DFT results

PET-OMat-S (machine-learned potential) gives trigonal calcium yttrium sulfide (Ca₂YS₃) (space group P-3m1, trigonal) (-3% [0001] uniaxial strain) (remark: without LO-TO splitting) a highest zone-center phonon frequency of 298 cm-1.
PET-OMat-S (machine-learned potential) predicts that tetragonal lutetium titanium indium carbide (LuTi₂InC) (space group P4/mmm, tetragonal) (cell parameters taken from ScTi₂InC) (remark: without LO-TO splitting) has a highest zone-center phonon frequency of 680 cm-1.
SevenNet-l3i5 (machine-learned potential) gives rhombohedral ordered Sc₀.₂In₀.₆Al₀.₂N (space group R3m, rhombohedral) (+1% [1-100] uniaxial strain) (remark: without LO-TO splitting) a highest zone-center phonon frequency of 702 cm-1.
DFT (PBEsol) predicts that rhombohedral CuGePSe (space group R3m, rhombohedral) (remark: without LO-TO splitting) has a highest zone-center phonon frequency of 378 cm-1.
DFT (PBEsol) predicts that trigonal Lu₃SeS₂ (space group P-3m1, trigonal) (remark: without LO-TO splitting) has a highest zone-center phonon frequency of 304 cm-1.
DFT (PBEsol) predicts that rhombohedral rubidium gold iodide (Rb₂AuI) (space group R-3m, rhombohedral) (remark: without LO-TO splitting) has a highest zone-center phonon frequency of 84 cm-1.
HSE06 hybrid DFT gives trigonal titanium aluminum oxide (Ti₆Al₂O) (space group P-3m1, trigonal) (cell parameters taken from Ti₆In₂O) (remark: without LO-TO splitting) a highest zone-center phonon frequency of 408 cm-1.
DFT (PBEsol) gives tetragonal Ca-La-Zn compound CaLa₂Zn (space group P4/mmm, tetragonal) (ε_biax = +1.6% in the (100) plane, all other strains zero) (remark: without LO-TO splitting) a highest zone-center phonon frequency of 136 cm-1.